Simulation summary

Calculations on CsCrP2S7 (No. 5) with DFT (PBEsol) yield a Θ_D (elastic) of 178.9 K.